Simulation summary

At the PET-OMAD-S+D3(BJ) (machine-learned potential) level, Sb4Se4TeS (space group P2/m) shows a bulk modulus B_0 of 50 GPa.
At the GGA-PBEsol level, CuCdOS (space group P4/nmm) shows a bulk modulus B_0 of 70 GPa.
At the GGA-PBEsol level, the yttrium lead germanide Y4PbGe7 (space group Cm) shows a bulk modulus B_0 of 74 GPa.
At the HSE level, Sn2Si3Ge3 (space group Pm) shows a bulk modulus B_0 of 71 GPa.
According to GGA-PBEsol, the barium calcium oxide BaCa3O4 (space group P63/mmc) has a bulk modulus B_0 of 95 GPa.
At the GGA-PBEsol level, the sodium thallium iodide Na3TlI4 (space group Cmmm) shows a bulk modulus B_0 of 17 GPa.
According to GGA-PBEsol, the calcium tin arsenide Ca4Sn3As5 (space group Cm) has a bulk modulus B_0 of 44 GPa.
At the SevenNet-l3i5 (machine-learned potential) level, TiMgTeO6 (space group P312) shows a bulk modulus B_0 of 104 GPa.